DFT results

[r²SCAN] O10Si3Sn2 (No. 5): ⟨d⟩ from the Sn site to its 4 NNs = 1.929 Å
[LDA] Ge3N8Sn3 (No. 6): ⟨d⟩ from the Sn site to its 4 NNs = 1.994 Å
[PBEsol] Si3Sn (No. 11): ⟨d⟩ from the Sn site to its 4 NNs = 2.632 Å
[PBE] Sn11Si (Cm): ⟨d⟩ from the Sn site to its 4 NNs = 2.854 Å
[PBEsol] O6Si2Sn (No. 5): ⟨d⟩ from the Sn site to its 4 NNs = 1.938 Å
[r²SCAN] Si5Sn7 (No. 8): ⟨d⟩ from the Sn site to its 4 NNs = 2.701 Å
[PBE] In4N6SnZn (No. 8): ⟨d⟩ from the Sn site to its 4 NNs = 2.099 Å
[LDA] GeN8Sn5 (No. 6): ⟨d⟩ from the Sn site to its 4 NNs = 2.024 Å
[PBEsol] CdHgSn2Te4 (No. 8): ⟨d⟩ from the Sn site to its 4 NNs = 3.129 Å
[PBEsol] SiSn (Cc): ⟨d⟩ from the Sn site to its 4 NNs = 2.701 Å
[r²SCAN] SnSi2 (C2/m): ⟨d⟩ from the Sn site to its 4 NNs = 2.694 Å
[PBEsol] O4SiSn (No. 3): ⟨d⟩ from the Sn site to its 4 NNs = 1.938 Å
[PBE] Si7Sn (No. 6): ⟨d⟩ from the Sn site to its 4 NNs = 2.559 Å
[PBEsol] Si4Sn (No. 12): ⟨d⟩ from the Sn site to its 4 NNs = 2.612 Å
[PBE] GeSnO4 (P21): ⟨d⟩ from the Sn site to its 4 NNs = 1.964 Å
[PBE] Ge3Sn (No. 10): ⟨d⟩ from the Sn site to its 4 NNs = 2.686 Å
[r²SCAN] O7SiSnY2 (No. 8): ⟨d⟩ from the Sn site to its 4 NNs = 1.953 Å
[PBEsol] lutetium stannate (Lu2Sn2O7) (No. 12): ⟨d⟩ from the Sn site to its 4 NNs = 1.970 Å
[r²SCAN] Si5Sn3 (No. 6): ⟨d⟩ from the Sn site to its 4 NNs = 2.626 Å
[PBEsol] C6Si5Sn (No. 8): ⟨d⟩ from the Sn site to its 4 NNs = 2.088 Å